DFT results

Compound & Space group & System & Theory & Formation energy E_f [eV] \\
\hline
TaBaSe3 & P63/mmc & neutral Va_{Se} center, Se-rich limit & r2SCAN+rVV10 & 2.78 \\
FeSn2 & I4/mcm & neutral Fe vacancy, Fe-rich & r2SCAN meta-GGA & 0.68 \\